Calculated properties

Q: What does r2SCAN+rVV10 give for wurtzite Ga₀.₇₅Sc₀.₂₅N containing 25 at.% aluminum relative to total cations (stress-free, one quasi-random Ga24Sc12Al12N48 cell, uniform polarization reversal through the layered hexagonal structure) (remark: not checked against measurements)?
A: The ΔE_sw (switching barrier) is 222.9 meV per formula unit and the ΔE(reversed − initial), same dopant site occupancy is 2.1 meV per formula unit.

Q: What does HSE06 on r2SCAN+rVV10 geometries give for Y/F co-substituted polar orthorhombic ZrO₂, Y at 3.12% of the cation sublattice and F at 1.56% of the anion sublattice (stress-free, one quasi-random Zr31YO63F cell, uniform polarization reversal with the polar and spacer layers swapping roles) (remark: not checked against measurements)?
A: The ΔE_sw (switching barrier) is 46.7 meV per formula unit.

Q: What does HSE06 on r2SCAN+rVV10 geometries give for V/N co-substituted polar orthorhombic Hf₀.₅Zr₀.₅O₂, V at 6.25% of the cation sublattice and N at 3.12% of the anion sublattice (stress-free, one quasi-random Hf15Zr15V2O62N2 cell, uniform polarization reversal with the polar and spacer layers swapping roles) (remark: not checked against measurements; may be too low, as this method's own top may lie elsewhere; another path to the same state is lower)?
A: The ΔE_sw (switching barrier) is 31.4 meV per formula unit.

Task: estimate the r2SCAN meta-GGA result for ZrO₂ (Pca2₁) doped with Ti at 6.25% of the cation sublattice ((111) film at +2% biaxial strain, one quasi-random Zr30Ti2O64 cell, uniform polarization reversal through the tetragonal structure) (remark: not checked against measurements).
Answer: ΔE_sw (switching barrier) 29.8 meV per formula unit, ΔE(reversed − initial), same dopant site occupancy 10.0 meV per formula unit and ½ΔP on switching, c-axis component 41.1 μC/cm2

Task: estimate the DFT (PBEsol) result for Pca2_1 Hf₀.₅Zr₀.₅O₂:Si with 3.12% Si on the cation sublattice and 1.56% uncompensated O vacancies on the O sublattice (stress-free, one quasi-random Zr16Hf15SiO63 cell, uniform polarization reversal with oxygen crossing the cation planes, through Pbcm) (remark: not checked against measurements).
Answer: ΔE_sw (switching barrier) 141.8 meV per formula unit, ΔE(reversed − initial), same dopant site occupancy 9.8 meV per formula unit and ½ΔP on switching, c-axis component 69.2 μC/cm2

Q: What does HSE06 on r2SCAN+rVV10 geometries give for Y/F co-substituted polar orthorhombic HfO₂, Y at 3.12% of the cation sublattice and F at 1.56% of the anion sublattice (stress-free, one quasi-random Hf31YO63F cell, uniform polarization reversal through the tetragonal structure) (remark: not checked against measurements)?
A: The ΔE_sw (switching barrier) is 77.9 meV per formula unit.

Q: What does r2SCAN meta-GGA give for polar orthorhombic (Pca21) ZrO2 with Be on 3.12% of the cation sites and compensating vacancies on 1.56% of the O sites (stress-free, one quasi-random Zr31BeO63 cell, uniform polarization reversal through the tetragonal structure) (remark: not checked against measurements)?
A: The ΔE_sw (switching barrier) is 22.8 meV per formula unit, the ΔE(reversed − initial), same dopant site occupancy is 5.1 meV per formula unit and the ½ΔP on switching, c-axis component is 47.2 μC/cm2.

Q: What does r2SCAN+rVV10 give for Gd-substituted polar orthorhombic ZrO₂ with Gd on 6.25% of cation sites and 1.56% of the O sites vacant to compensate it ((001) film at +1% biaxial strain, one quasi-random Zr30Gd2O63 cell, uniform polarization reversal with the polar and spacer layers swapping roles) (remark: not checked against measurements)?
A: The ΔE_sw (switching barrier) is 21.5 meV per formula unit, the ΔE(reversed − initial), same dopant site occupancy is 2.3 meV per formula unit and the ½ΔP on switching, c-axis component is 44.3 μC/cm2.